PBEsol+SOC + Landauer transport gives Ta at the Σ5 (001) twist grain boundary in fcc Ir (substituting for Ir, 2.71 solute atoms per nm²) (remark: the same calculation in r2SCAN missed its lab check on pure metals' clean boundaries; may not be converged) an additional specific resistance due to the solute of 0.144 fΩ m², a RA of 0.755 fΩ m², an average electron reflection coefficient of 59.2 % and an areal Landauer conductance of 0.7841 ×10¹⁵ S/m².